NaY₃SiS₇ [P6₃], neutral interstitial silicon, cell size N_atoms = 24
functional: DFT (PBEsol)
calculated widest gap in the density of states around E_F: 0.784 eV
calculated ε(lowest unoccupied) − ε(highest occupied): 0.784 eV